Simulation summary

Calculations on the intermediate in the aqueous cleavage of the Si-H bond of SiH-H on an edge of a ten-atom cage cut from silicon and capped with H, as on a (100) face (a cluster model of silicon) by F⁻ (3 further explicit waters, etchant at 1 mol/L, associative path; at this point: adduct) with ωB97M-V/SMD//B3LYP-D4 yield a Si-H Wiberg bond order (bond to the leaving group) of 0.92, an intrinsic atomic orbital charge on the central Si of 0.49 e, an intrinsic atomic orbital charge on the leaving H of -0.15 e and a Si-F Wiberg bond order (new bond) of 0.23.
With ωB97M-V/SMD//B3LYP-D4, we obtain for the second transition state in the aqueous cleavage of the Si-H bond of Si(GeH3)(OH)2-H (a cluster model of SiGe) by F⁻ (3 further explicit waters, etchant at 1 mol/L, associative path; at this point: Si-H breaks) a Si-H Wiberg bond order (bond to the leaving group) of 0.11, an intrinsic atomic orbital charge on the central Si of 1.58 e and an intrinsic atomic orbital charge on the leaving H of -0.48 e.
With ωB97M-V/SMD//B3LYP-D4, we obtain for the first transition state in the aqueous oxidation of the Si-H bond of SiH(SiH3)2-H (a cluster model of silicon) by ClO⁻ (3 further explicit waters, etchant at 1 mol/L, multistep oxidation; at this point: Si-O forms) a Si-H Wiberg bond order (bond to the leaving group) of 0.81, an intrinsic atomic orbital charge on the central Si of 0.30 e, an intrinsic atomic orbital charge on the leaving H of -0.23 e and a Si-O Wiberg bond order (forming bond) of 0.21.
Calculations on the intermediate in the aqueous cleavage of the Si-H bond of Si(OSiH3)3-H (a cluster model of silicon's native oxide) by water (helped by HF) (3 further explicit waters, etchant at 1 mol/L, associative path; at this point: adduct) with ωB97M-V/SMD//B3LYP-D4 yield a Si-H Wiberg bond order (bond to the leaving group) of 0.80, an intrinsic atomic orbital charge on the central Si of 1.61 e and an intrinsic atomic orbital charge on the leaving H of -0.24 e.
With ωB97M-V/SMD//B3LYP-D4, we obtain for the third transition state in the aqueous cleavage of the Si-H bond of Si(SiH3)F2-H (a cluster model of silicon) by HF2⁻ (3 further explicit waters, etchant at 1 mol/L, associative path; at this point: Si-H breaks and H transfer) a Si-H Wiberg bond order (bond to the leaving group) of 0.39, an intrinsic atomic orbital charge on the central Si of 1.57 e and an intrinsic atomic orbital charge on the leaving H of -0.28 e.
Calculations on the second transition state in the aqueous oxidation of the Si-H bond of SiH3-H by HO2⁻ (3 further explicit waters, etchant at 1 mol/L, multistep oxidation; at this point: H-O forms, Si-H breaks, O-O breaks and H transfer) with ωB97M-V/SMD//B3LYP-D4 yield a Si-H Wiberg bond order (bond to the leaving group) of 0.53, an intrinsic atomic orbital charge on the central Si of 0.79 e and an intrinsic atomic orbital charge on the leaving H of -0.20 e.
Calculations on the first transition state in the aqueous cleavage of the Si-H bond of Si(SiH3)3-H (a cluster model of silicon) by water (helped by NH3) (3 further explicit waters, etchant at 1 mol/L, associative path; at this point: Si-O forms and H transfer) with ωB97M-V/SMD//B3LYP-D4 yield a Si-H Wiberg bond order (bond to the leaving group) of 0.91, an intrinsic atomic orbital charge on the central Si of 0.23 e, an intrinsic atomic orbital charge on the leaving H of -0.14 e and a Si-O Wiberg bond order (forming bond) of 0.23.
With ωB97M-V/SMD//B3LYP-D4, we obtain for the first intermediate in the aqueous cleavage of the Si-H bond of Si(OSiH3)(SiH3)(OH)-H (a cluster model of silicon with oxygen) by OH⁻ (3 further explicit waters, etchant at 1 mol/L, associative path; at this point: adduct) a Si-H Wiberg bond order (bond to the leaving group) of 0.83, an intrinsic atomic orbital charge on the central Si of 1.24 e and an intrinsic atomic orbital charge on the leaving H of -0.23 e.
With ωB97M-V/SMD//B3LYP-D4, we obtain for the second transition state in the aqueous cleavage of the Si-H bond of SiH(SiH3)2-H (a cluster model of silicon) by HF (3 further explicit waters, etchant at 1 mol/L, associative path; at this point: Si-H breaks and H transfer) a Si-H Wiberg bond order (bond to the leaving group) of 0.39, an intrinsic atomic orbital charge on the central Si of 0.60 e and an intrinsic atomic orbital charge on the leaving H of -0.31 e.
With ωB97M-V/SMD//B3LYP-D4, we obtain for the first transition state in the aqueous cleavage of the Si-H bond of Si(OH)3-H by HF (3 further explicit waters, etchant at 1 mol/L, associative path; at this point: Si-F forms and 2 H transfers) a Si-H Wiberg bond order (bond to the leaving group) of 0.81, an intrinsic atomic orbital charge on the central Si of 1.67 e, an intrinsic atomic orbital charge on the leaving H of -0.26 e and a Si-F Wiberg bond order (forming bond) of 0.35.
With ωB97M-V/SMD//B3LYP-D4, we obtain for the second transition state in the aqueous oxidation of the Si-H bond of Si-H on the dimer of a nine-atom cage cut from Si(100) and capped with H (a cluster model of silicon) by HO2⁻ (3 further explicit waters, etchant at 1 mol/L, multistep oxidation; at this point: H-O forms, Si-H breaks, O-O breaks and H transfer) (remark: probably too high, as this functional overestimates saddles with a long O-O bond) a Si-H Wiberg bond order (bond to the leaving group) of 0.58, an intrinsic atomic orbital charge on the central Si of 0.43 e and an intrinsic atomic orbital charge on the leaving H of -0.07 e.
Calculations on the second transition state in the aqueous oxidation of the Si-H bond of Si(SiH3)(OH)2-H (a cluster model of silicon) by HO2⁻ (3 further explicit waters, etchant at 1 mol/L, multistep oxidation; at this point: H-O forms, Si-H breaks, O-O breaks and H transfer) with ωB97M-V/SMD//B3LYP-D4 yield a Si-H Wiberg bond order (bond to the leaving group) of 0.53, an intrinsic atomic orbital charge on the central Si of 1.34 e and an intrinsic atomic orbital charge on the leaving H of -0.21 e.
With ωB97M-V/SMD//B3LYP-D4, we obtain for the second transition state in the aqueous cleavage of the Si-H bond of SiH(GeH3)2-H (a cluster model of SiGe) by OH⁻ (3 further explicit waters, etchant at 1 mol/L, associative path; at this point: Si-H breaks) a Si-H Wiberg bond order (bond to the leaving group) of 0.16, an intrinsic atomic orbital charge on the central Si of 0.72 e and an intrinsic atomic orbital charge on the leaving H of -0.47 e.
Calculations on the first transition state in the aqueous cleavage of the Si-H bond of SiH(SiH3)2-H (a cluster model of silicon) by water (4 further explicit waters, in pure water, associative path; at this point: Si-O forms and 2 H transfers) with ωB97M-V/SMD//B3LYP-D4 yield a Si-H Wiberg bond order (bond to the leaving group) of 0.91, an intrinsic atomic orbital charge on the central Si of 0.37 e, an intrinsic atomic orbital charge on the leaving H of -0.16 e and a Si-O Wiberg bond order (forming bond) of 0.30.
Calculations on the intermediate in the aqueous oxidation of the Si-H bond of Si(OSiH3)3-H (a cluster model of silicon's native oxide) by H2O2 with HCl (3 further explicit waters, etchant at 1 mol/L, its parts already together, multistep oxidation; at this point: adduct) with ωB97M-V/SMD//B3LYP-D4 yield a Si-H Wiberg bond order (bond to the leaving group) of 0.80, an intrinsic atomic orbital charge on the central Si of 1.61 e and an intrinsic atomic orbital charge on the leaving H of -0.22 e.
With ωB97M-V/SMD//B3LYP-D4, we obtain for the first transition state in the aqueous cleavage of the Si-H bond of SiH(SiH3)2-H (a cluster model of silicon) by OH⁻ (6 further explicit waters, etchant at 1 mol/L, associative path; at this point: Si-O forms) a Si-H Wiberg bond order (bond to the leaving group) of 0.83, an intrinsic atomic orbital charge on the central Si of 0.30 e, an intrinsic atomic orbital charge on the leaving H of -0.24 e and a Si-O Wiberg bond order (forming bond) of 0.19.
Calculations on the second transition state in the aqueous oxidation of the Si-H bond of SiH-H on an edge of a ten-atom cage cut from silicon and capped with H, as on a (100) face (a cluster model of silicon) by peracetic acid (3 further explicit waters, etchant at 1 mol/L, multistep oxidation; at this point: H-O forms, Si-H breaks, O-O breaks and H transfer) with ωB97M-V/SMD//B3LYP-D4 yield a Si-H Wiberg bond order (bond to the leaving group) of 0.66, an intrinsic atomic orbital charge on the central Si of 0.57 e and an intrinsic atomic orbital charge on the leaving H of -0.11 e.
Calculations on the intermediate in the aqueous oxidation of the Si-H bond of Si(GeH3)3-H (a cluster model of SiGe) by HO2⁻ (3 further explicit waters, etchant at 1 mol/L, multistep oxidation; at this point: adduct) with ωB97M-V/SMD//B3LYP-D4 yield a Si-H Wiberg bond order (bond to the leaving group) of 0.90, an intrinsic atomic orbital charge on the central Si of 0.47 e, an intrinsic atomic orbital charge on the leaving H of -0.15 e and a Si-O Wiberg bond order (new bond) of 0.38.
With ωB97M-V/SMD//B3LYP-D4, we obtain for the first transition state in the aqueous cleavage of the Si-H bond of SiH(SiH3)2-H (a cluster model of silicon) by HF2⁻ (3 further explicit waters, etchant at 1 mol/L, associative path; at this point: Si-F forms and 2 H transfers) a Si-H Wiberg bond order (bond to the leaving group) of 0.92, an intrinsic atomic orbital charge on the central Si of 0.41 e, an intrinsic atomic orbital charge on the leaving H of -0.15 e and a Si-F Wiberg bond order (forming bond) of 0.19.
With ωB97M-V/SMD//B3LYP-D4, we obtain for the first intermediate in the aqueous cleavage of the Si-H bond of Si(GeH3)(SiH3)(OH)-H (a cluster model of SiGe) by F⁻ (3 further explicit waters, etchant at 1 mol/L, associative path; at this point: adduct) a Si-H Wiberg bond order (bond to the leaving group) of 0.86, an intrinsic atomic orbital charge on the central Si of 0.96 e, an intrinsic atomic orbital charge on the leaving H of -0.20 e and a Si-F Wiberg bond order (new bond) of 0.37.
Calculations on the first intermediate in the aqueous cleavage of the Si-H bond of Si(SiH3)3-H (a cluster model of silicon) by OH⁻ with N(CH3)4⁺ (3 further explicit waters, etchant at 1 mol/L, its parts already together, associative path; at this point: adduct) with ωB97M-V/SMD//B3LYP-D4 yield a Si-H Wiberg bond order (bond to the leaving group) of 0.87, an intrinsic atomic orbital charge on the central Si of 0.40 e, an intrinsic atomic orbital charge on the leaving H of -0.17 e and a Si-O Wiberg bond order (new bond) of 0.41.
Calculations on the second transition state in the aqueous cleavage of the Si-H bond of Si(SiH3)3-H (a cluster model of silicon) by H2F3⁻ (3 further explicit waters, etchant at 1 mol/L, associative path; at this point: Si-H breaks and H transfer) with ωB97M-V/SMD//B3LYP-D4 yield a Si-H Wiberg bond order (bond to the leaving group) of 0.31, an intrinsic atomic orbital charge on the central Si of 0.45 e and an intrinsic atomic orbital charge on the leaving H of -0.30 e.
Calculations on the first transition state in the aqueous cleavage of the Si-H bond of Si(OSiH3)(SiH3)2-H (a cluster model of silicon's native oxide) by water (3 further explicit waters, in pure water, associative path; at this point: Si-O forms and 2 H transfers) with ωB97M-V/SMD//B3LYP-D4 yield a Si-H Wiberg bond order (bond to the leaving group) of 0.89, an intrinsic atomic orbital charge on the central Si of 0.70 e, an intrinsic atomic orbital charge on the leaving H of -0.18 e and a Si-O Wiberg bond order (forming bond) of 0.45.
Calculations on the first transition state in the aqueous cleavage of the Si-H bond of Si(AsH2)(SiH3)(OH)-H (a cluster model of silicon with arsenic) by HF (3 further explicit waters, etchant at 1 mol/L, associative path; at this point: Si-F forms and H transfer) with ωB97M-V/SMD//B3LYP-D4 yield a Si-H Wiberg bond order (bond to the leaving group) of 0.89, an intrinsic atomic orbital charge on the central Si of 0.88 e, an intrinsic atomic orbital charge on the leaving H of -0.17 e and a Si-F Wiberg bond order (forming bond) of 0.19.